Computed values

Task: estimate the HSE06 on r2SCAN+rVV10 geometries result for a free-standing (010) film of 3 cation layers cut from polar orthorhombic (Pca21) Hf0.5Zr0.5O2 (polar axis c, Hf and Zr in alternate planes, bare) (remark: this method missed its lab check; it may have no barrier to the lower form; only metastable; the k-mesh can miss a band edge).
Answer: ionisation energy (from the bulk band edge, face with the higher vacuum level) 8.63 eV and ionisation energy (from the bulk band edge, face with the lower vacuum level) 8.52 eV

Q: What does r2SCAN+rVV10 give for a free-standing (0001) film of 6 cation layers cut from α (corundum, R-3c) Al2O3 (indexed on a 4.8 × 4.8 × 13.0 Å cell, bare) (remark: not checked against measurements; the k-mesh can miss a band edge)?
A: The ionisation energy (mean of both faces) is 6.65 eV, the electron affinity (mean of both faces) is 1.25 eV and the computed band gap (counting any surface states) is 5.4 eV.